DFT results

We ran DFT-PBEsol on GeSn9 [R3m] and found that its cell volume per atom is 33.7 Å³ per atom. We ran HSEsol on Sr2ZnSi [Amm2] and found that its cell volume per atom is 29.2 Å³ per atom.